{"compound": "NiFe3Si", "space_group": "P2_13", "system": "ε_biax = +3.6% in the (001) plane", "method": "DFT-PBEsol", "crystallographic density Dx [g/cm3]": 7.463, "mean nearest-neighbour distance [Å]": 2.368, "shortest bond length from Fe to its first coordination sphere [Å]": 2.402, "maximum distance from Fe to its first-shell neighbors [Å]": 2.696, "out-of-plane strain ε⊥ for the (001) orientation [%]": -3.053}
{"compound": "LiPd2Sn", "space_group": "Fm-3m", "method": "DFT-r2SCAN", "formation energy from the elements [eV atom⁻¹]": -0.65}
{"compound": "Rb2SnF6", "space_group": "P-3m1", "method": "CHGNet 0.3.0 (machine-learned potential)", "single-crystal elastic constant C44 [GPa]": 7.90, "Poisson's ratio (Voigt–Reuss–Hill average)": 0.306, "longitudinal sound speed in the polycrystalline material [km/s]": 2.721, "transverse elastic wave velocity in the polycrystal [km/s]": 1.439, "elastic-constant Debye temperature TD [K]": 181.0}
{"compound": "ZrSi5C6", "space_group": "P31m", "method": "PET-OMAD-S+D3(BJ) (machine-learned potential)", "compression modulus [GPa]": 205}